At the r2SCAN + Boltzmann transport with electron-phonon scattering level, B2 HfRu (Pm-3m, No. 221) (remark: this method missed its lab check) shows an intrinsic (phonon-limited) resistivity ρ at 295 K of 5.47 micro-ohm cm and a phonon-limited electron mean free path at 295 K, calculated as ρλ divided by the phonon-limited resistivity of 42.2 nm.

At the RPBE + Boltzmann transport with electron-phonon scattering level, yuanjiangite (AuSn) (remark: the same calculation in r2SCAN missed its lab check) shows a phonon-limited electrical resistivity along a at 295 K of 11.9 micro-ohm cm, a phonon-limited electrical resistivity along c at 295 K of 17.1 micro-ohm cm, a phonon-limited resistivity 3/Tr(σ) at 295 K of 13.3 micro-ohm cm and a phonon-limited electron mean free path at 295 K, calculated as ρλ divided by the phonon-limited resistivity of 8.62 nm.

At the RPBE + Boltzmann transport level, MgAg2Zn (Fm-3m, No. 225) (remark: the same calculation in r2SCAN missed its lab check) shows an intrinsic (phonon-limited) resistivity ρ at 295 K of 5.68 micro-ohm cm, an intrinsic (phonon-limited) resistivity ρ at 373 K of 7.23 micro-ohm cm and an intrinsic (phonon-limited) resistivity ρ at 673 K of 13.2 micro-ohm cm.

At the r2SCAN + Boltzmann transport level, Cu3Au-type HfIr3 (remark: this method missed its lab check) shows an intrinsic (phonon-limited) resistivity ρ at 295 K of 10.5 micro-ohm cm, an intrinsic (phonon-limited) resistivity ρ at 373 K of 13.5 micro-ohm cm and an intrinsic (phonon-limited) resistivity ρ at 673 K of 24.6 micro-ohm cm.